Computed values

| Compound | Method | Result |
|---|---|---|
| a Σ17(410) grain boundary in Cu with S in hole 1 and O in hole 2 and O for its tight atom | PET-MAD (a learned potential) | grain boundary segregation energy per defect -1.01 eV; E$_{GB}$ -0.879 J m⁻²; grain boundary excess volume 1.40 Å |
| C-decorated Σ11(113) Cu GB (interstitial positions 2 and 3 occupied) | PET-MAD (a learned potential) | grain boundary segregation energy per defect 0.216 eV; E$_{GB}$ 0.996 J m⁻²; grain boundary excess volume 1.17 Å |
| W Σ17(530) GB with interstitial S at site 1 and substitutional Cl at the small-volume site | PET-MAD (a learned potential, grain ang: 16, relaxed ang: 12) | grain boundary segregation energy per defect -2.91 eV; E$_{GB}$ -0.715 J m⁻²; grain boundary excess volume 1.39 Å |
| Σ5(210) Ir GB with Si_i at site 1 | PET-MAD (a learned potential, grain ang: 18, relaxed ang: 12) | grain boundary segregation energy per defect -1.09 eV; E$_{GB}$ 0.369 J m⁻²; grain boundary excess volume 0.874 Å |
| Σ3(111) grain boundary in Mo, second form, with its roomy atom taken out, in a 3-fold cell | PET-MAD (a learned potential) | grain boundary segregation energy per defect 0.0327 eV; E$_{GB}$ 2.58 J m⁻²; grain boundary excess volume 0.322 Å |
| Σ27(115) Rh GB with B_i in cavity 1 | PET-MAD (a learned potential) | grain boundary segregation energy per defect -1.16 eV; E$_{GB}$ 0.269 J m⁻²; grain boundary excess volume 0.497 Å |
| Ru (10$\bar{1}$4) GB co-doped with C (interstitial positions 1 and 3) and S (small-volume substitutional position) | PET-MAD (a learned potential) | grain boundary segregation energy per defect -1.15 eV; E$_{GB}$ -0.435 J m⁻²; grain boundary excess volume 0.761 Å |
| a Σ5(310) grain boundary in W with H in hole 1, in a 2-fold cell | r2SCAN (our DFT code, relaxing) | grain boundary segregation energy per defect -1.04 eV; grain boundary excess volume 0.339 Å; area-specific resistance (ASR) 1.109 fΩ m² |
| Ru(20$\bar{2}$1) GB with S_Ru at the compressed site | PET-MAD (a learned potential) | grain boundary segregation energy per defect -0.162 eV; E$_{GB}$ 0.716 J m⁻²; grain boundary excess volume 0.584 Å |
| a Σ7(123) grain boundary in Cu with O in hole 1 | PET-MAD (a learned potential) | grain boundary segregation energy per defect -0.86 eV; grain boundary excess volume 0.528 Å |
| a Σ3(111) grain boundary in Cu with S in hole 3 | r2SCAN (our DFT code, relaxing) | grain boundary segregation energy per defect 0.37 eV; E$_{GB}$ 1.09 J m⁻²; grain boundary excess volume 2.61 Å; area-specific resistance (ASR) 1.449 fΩ m² |
| Ru (10$\bar{1}$2) GB with C and P co-segregated to interstice 2 and the compressed substitutional site respectively | PET-MAD (a learned potential) | grain boundary segregation energy per defect -0.653 eV; grain boundary excess volume 0.911 Å |
| Σ5(310) grain boundary in molybdenum with one carbon atom in interstice 1 and another replacing the host atom at the tight site | LDA (VASP, on a learned potential's structure, mesh ang: 48) | grain boundary segregation energy per defect -1.78 eV; E$_{GB}$ -1.90 J m⁻² |
| Si-doped W Σ3(112) grain boundary (interstitial site 1) | PET-MAD (a learned potential) | grain boundary segregation energy per defect -0.657 eV; grain boundary excess volume 1.10 Å |
| Σ5(310) grain boundary in Cu, second form, with its tight atom taken out, in a 2-fold cell | PET-MAD (a learned potential) | grain boundary segregation energy per defect -1.88 eV; E$_{GB}$ 1.01 J m⁻²; grain boundary excess volume 0.219 Å |
| Σ19(116) grain boundary in Cu with C in hole 1 and O in hole 3 and C for its roomy atom | PET-MAD (a learned potential) | grain boundary segregation energy per defect -1.03 eV; E$_{GB}$ -0.476 J m⁻²; grain boundary excess volume 0.755 Å |